At the r2SCAN with spin–orbit coupling level, Mg$_{3}$Si$_{6}$As$_{8}$ [No. 212] shows a valence spin splitting of 4 meV and a conduction spin splitting of 0.00 meV.
At the r2SCAN with spin–orbit coupling level, RbKTl$_{2}$I$_{4}$ [No. 10] shows a valence spin splitting of 0.00 meV, a valence spin splitting coefficient α of 0.00 eV Å, a conduction spin splitting of 0.00 meV and a conduction spin splitting coefficient α of 0.00 eV Å.
At the r2SCAN with spin–orbit coupling level, Rb$_{2}$LiCoH$_{6}$ [No. 164] shows a valence spin splitting of 0.00 meV, a valence spin splitting coefficient α of 0.00 eV Å, a conduction spin splitting of 0.00 meV and a conduction spin splitting coefficient α of 0.00 eV Å.
At the r2SCAN with spin–orbit coupling level, Na$_{3}$HF$_{2}$ [No. 71] shows a valence spin splitting of 0.00 meV, a valence spin splitting coefficient α of 0.00 eV Å, a conduction spin splitting of 0.00 meV and a conduction spin splitting coefficient α of 0.00 eV Å.
According to r2SCAN with spin–orbit coupling, Fr$_{2}$LiAsO$_{4}$ [No. 36] has a valence spin splitting of 5 meV, a valence spin splitting coefficient α of 0.11 eV Å and a conduction spin splitting of 0.00 meV.
According to r2SCAN with spin–orbit coupling, HgCdBr$_{3}$ [No. 12] has a valence spin splitting of 0.00 meV, a valence spin splitting coefficient α of 0.00 eV Å, a conduction spin splitting of 0.00 meV and a conduction spin splitting coefficient α of 0.00 eV Å.
According to r2SCAN with spin–orbit coupling, Na$_{2}$Pd$_{3}$O$_{7}$ [No. 2] has a valence spin splitting of 0.00 meV, a valence spin splitting coefficient α of 0.00 eV Å, a conduction spin splitting of 0.00 meV and a conduction spin splitting coefficient α of 0.00 eV Å.
According to r2SCAN with spin–orbit coupling, GaAgRb2F6 [No. 225] has a valence spin splitting of 0.00 meV, a valence spin splitting coefficient α of 0.00 eV Å, a conduction spin splitting of 0.00 meV and a conduction spin splitting coefficient α of 0.00 eV Å.
At the r2SCAN with spin–orbit coupling level, HgVO3 [P-1] shows a valence spin splitting of 0.00 meV, a valence spin splitting coefficient α of 0.00 eV Å, a conduction spin splitting of 0.00 meV and a conduction spin splitting coefficient α of 0.00 eV Å.
At the r2SCAN with spin–orbit coupling level, Bi$_{2}$SnO$_{5}$ [No. 62] shows a valence spin splitting of 0.00 meV, a valence spin splitting coefficient α of 0.00 eV Å, a conduction spin splitting of 0.00 meV and a conduction spin splitting coefficient α of 0.00 eV Å.
According to r2SCAN with spin–orbit coupling, GaIrS3 [P21/m] has a valence spin splitting of 0.00 meV, a valence spin splitting coefficient α of 0.00 eV Å, a conduction spin splitting of 0.00 meV and a conduction spin splitting coefficient α of 0.00 eV Å.
According to r2SCAN with spin–orbit coupling, Rb$_{2}$LiGeBr$_{5}$ [No. 36] has a valence spin splitting of 4 meV and a conduction spin splitting of 0.00 meV.
According to r2SCAN with spin–orbit coupling, C$_{20}$H$_{16}$Cl$_{6}$N$_{4}$O$_{4}$ [No. 2] has a valence spin splitting of 0.00 meV, a valence spin splitting coefficient α of 0.00 eV Å, a conduction spin splitting of 0.00 meV and a conduction spin splitting coefficient α of 0.00 eV Å.
At the r2SCAN with spin–orbit coupling level, SrPtUO$_{6}$ [No. 163] shows a valence spin splitting of 0.00 meV, a valence spin splitting coefficient α of 0.00 eV Å, a conduction spin splitting of 0.00 meV and a conduction spin splitting coefficient α of 0.00 eV Å.
According to r2SCAN with spin–orbit coupling, BaCd(CO$_{3}$)$_{2}$ [No. 148] has a valence spin splitting of 0.00 meV, a valence spin splitting coefficient α of 0.00 eV Å, a conduction spin splitting of 0.00 meV and a conduction spin splitting coefficient α of 0.00 eV Å.
At the r2SCAN with spin–orbit coupling level, K2TiSeS2 [Cmcm] shows a valence spin splitting of 0.00 meV, a valence spin splitting coefficient α of 0.00 eV Å, a conduction spin splitting of 0.00 meV and a conduction spin splitting coefficient α of 0.00 eV Å.
At the r2SCAN with spin–orbit coupling level, C$_{14}$H$_{8}$ClCrHgNO$_{3}$ [No. 4] shows a valence spin splitting of 6 meV, a valence spin splitting coefficient α of 0.10 eV Å and a conduction spin splitting of 1 meV.
At the r2SCAN with spin–orbit coupling level, Ba$_{2}$PbAs$_{2}$O$_{6}$ [No. 166] shows a valence spin splitting of 0.00 meV, a valence spin splitting coefficient α of 0.00 eV Å, a conduction spin splitting of 0.00 meV and a conduction spin splitting coefficient α of 0.00 eV Å.
At the r2SCAN with spin–orbit coupling level, K-phase YSiO$_{2}$N [No. 15] shows a valence spin splitting of 0.00 meV, a valence spin splitting coefficient α of 0.00 eV Å, a conduction spin splitting of 0.00 meV and a conduction spin splitting coefficient α of 0.00 eV Å.
According to r2SCAN with spin–orbit coupling, C$_{6}$H$_{8}$Cl$_{2}$N$_{4}$O$_{8}$ [No. 14] has a valence spin splitting of 0.00 meV, a valence spin splitting coefficient α of 0.00 eV Å, a conduction spin splitting of 0.00 meV and a conduction spin splitting coefficient α of 0.00 eV Å.
According to r2SCAN with spin–orbit coupling, CsKZn$_{2}$Sb$_{2}$ [No. 164] has a valence spin splitting of 0.00 meV, a valence spin splitting coefficient α of 0.00 eV Å, a conduction spin splitting of 0.00 meV and a conduction spin splitting coefficient α of 0.00 eV Å.
According to r2SCAN with spin–orbit coupling, C$_{6}$H$_{8}$CaO$_{7}$ [No. 12] has a valence spin splitting of 0.00 meV, a valence spin splitting coefficient α of 0.00 eV Å, a conduction spin splitting of 0.00 meV and a conduction spin splitting coefficient α of 0.00 eV Å.
According to r2SCAN with spin–orbit coupling, MgTaNbO$_{6}$ [No. 163] has a valence spin splitting of 0.00 meV, a valence spin splitting coefficient α of 0.00 eV Å, a conduction spin splitting of 0.00 meV and a conduction spin splitting coefficient α of 0.00 eV Å.
At the r2SCAN with spin–orbit coupling level, CdZn2PBr3 [Pm] shows a valence spin splitting of 0.00 meV, a conduction spin splitting of 0.00 meV and a conduction spin splitting coefficient α of 0.06 eV Å.